Calculated properties

DFT-r2SCAN predicts that AgPdPtF₆ (#102) has an avg. spin mag. moment per Pd (own + induced) of 1 Bohr magnetons.